At the PBEsol level, Ag4 Ga1 Mg4 Zn7 (space group C2/m) (near configuration) shows a near-Fermi-level density of states (DOS, window half-width ≈ 0.4 eV) of 0.288 states/eV per atom.
According to HSE06, Bi1 Sc4 Se2 (space group P2₁/m) has a near-Fermi-level density of states (DOS, window half-width ≈ 0.4 eV) of 0.468 states/eV per atom.
According to PBEsol, Cu9 Y1 Zr2 (space group R3̄m) (remark: doubtful: the average over energy may be far from the value at the Fermi level itself, and can even change the other way) has a near-Fermi-level density of states (DOS, window half-width ≈ 0.4 eV) of 0.712 states/eV per atom.
According to r2SCAN+SOC, substitutional Al on the Zn site in Co1 La6 Zn2 (space group P6̄2m) (1 out of 6) has a near-Fermi-level density of states (DOS, window half-width ≈ 0.4 eV) of 1.137 states/eV per atom.
According to r2SCAN+rVV10, substitutional Ca on the Lu site in Cu1 In1 Lu1 (space group P31m) (1 out of 9) has a near-Fermi-level density of states (DOS, window half-width ≈ 0.4 eV) of 0.390 states/eV per atom.
According to HSE06, neutral antisite Ti on the Hf sublattice in C5 Hf1 Ti3 W1 (space group R3m) (cell size N_atoms = 40) has a near-Fermi-level density of states (DOS, window half-width ≈ 0.4 eV) of 0.177 states/eV per atom.
At the r²SCAN level, a neutral Ta vacancy (site 2 of 4) in Ta8Nb2C5 (space group P-1) (30-atom cell) shows a near-Fermi-level density of states (DOS, window half-width ≈ 0.4 eV) of 0.386 states/eV per atom.
At the HSEsol level, a neutral Mg-on-Ba antisite in Ba2Mg6Ga3 (space group P31m) (33-atom cell) (remark: doubtful: the cell's symmetry or starting geometry may have kept it from a lower structure) shows a near-Fermi-level density of states (DOS, window half-width ≈ 0.4 eV) of 0.507 states/eV per atom.
At the BLYP level, substitutional Hf on the Ti site in Si3 Ti1 W1 Zr3 (space group P6̄c2) (1 out of 4) shows a near-Fermi-level density of states (DOS, window half-width ≈ 0.4 eV) of 0.621 states/eV per atom.
According to HSE06, Mg4Pt2Ag (space group R-3m) has a near-Fermi-level density of states (DOS, window half-width ≈ 0.4 eV) of 0.299 states/eV per atom.
According to HSE06, Cd substituting for Pd in SrPd2GeP (space group I4mm) (1 in 10) has a near-Fermi-level density of states (DOS, window half-width ≈ 0.4 eV) of 0.315 states/eV per atom.
According to r2SCAN+rVV10, substitutional Sb on the Fe site in diiron trioxide (space group R3̄c) (1 out of 16) has a near-Fermi-level density of states (DOS, window half-width ≈ 0.4 eV) of 0.321 states/eV per atom, a spin polarization near the Fermi level of -96.48 %, a total spin magnetic moment of the cell of 73 μ_B and a highest spin moment of any atom of 4.036 μ_B.
At the BEEF-vdW level, substitutional Zn on the Cu site in Ag1 Cu2 Ga2 (space group P4/mbm) (1 out of 12) shows a near-Fermi-level density of states (DOS, window half-width ≈ 0.4 eV) of 0.226 states/eV per atom.
At the PBEsol level, a neutral Zr vacancy (site 3 of 3) in HfZr5N6 (space group P-6m2) (48-atom cell) shows a near-Fermi-level density of states (DOS, window half-width ≈ 0.4 eV) of 0.260 states/eV per atom.
According to v2-sregTM, Cu3 Pt4 W1 (space group C2/m) has a near-Fermi-level density of states (DOS, window half-width ≈ 0.4 eV) of 0.570 states/eV per atom.
According to r2SCAN-L, substitutional Se on the Te site (site 3 of 3) in 1T'-tantalum(IV) telluride (1 out of 18) has a near-Fermi-level density of states (DOS, window half-width ≈ 0.4 eV) of 0.403 states/eV per atom.
According to HSE06, Ti substituting for Zr in ZrCu2Ga (space group P63/mmc) (1 in 8) has a near-Fermi-level density of states (DOS, window half-width ≈ 0.4 eV) of 0.319 states/eV per atom.
According to HSE06, a neutral vacant Ge site (site 1 of 3) in ordered Sn₀.₄Ge₀.₆ (space group C2/m) (cell size N_atoms = 30) has a near-Fermi-level density of states (DOS, window half-width ≈ 0.4 eV) of 0.203 states/eV per atom.
At the PBEsol level, a neutral vacant Co site (next to 8 Co and 4 Pd) in Co5 Pd3 (space group I4/mmm) (cell size N_atoms = 32) shows a near-Fermi-level density of states (DOS, window half-width ≈ 0.4 eV) of 1.155 states/eV per atom, a spin polarization near the Fermi level of -71.57 %, a total spin magnetic moment of the cell of 38.3 μ_B and a highest spin moment of any atom of 1.907 μ_B.
According to HSE06, MnP-type molybdenum monoarsenide has a near-Fermi-level density of states (DOS, window half-width ≈ 0.4 eV) of 0.414 states/eV per atom, a Voigt–Reuss–Hill shear modulus of 100.1 GPa, an E_Hill of 257.1 GPa, a Poisson's ratio (Voigt–Reuss–Hill average) of 0.284, a polycrystalline P-wave velocity of 6.094 km s⁻¹ and a transverse sound velocity vt of the polycrystalline aggregate of 3.348 km s⁻¹.
At the r²SCAN level, Co1 Ta1 (space group Cmcm) shows a near-Fermi-level density of states (DOS, window half-width ≈ 0.4 eV) of 1.036 states/eV per atom.
According to r²SCAN, Ag5 Pd1 Sn2 (space group P3m1) has a near-Fermi-level density of states (DOS, window half-width ≈ 0.4 eV) of 0.320 states/eV per atom.
According to HISS, neutral antisite Ga on the Al sublattice in ordered BaGa₀.₅Al₀.₅ (space group R3m) (cell size N_atoms = 28) has a near-Fermi-level density of states (DOS, window half-width ≈ 0.4 eV) of 0.583 states/eV per atom.
According to r2SCAN+rVV10, Te2 Ti3 (space group I4/mmm) has a near-Fermi-level density of states (DOS, window half-width ≈ 0.4 eV) of 0.774 states/eV per atom.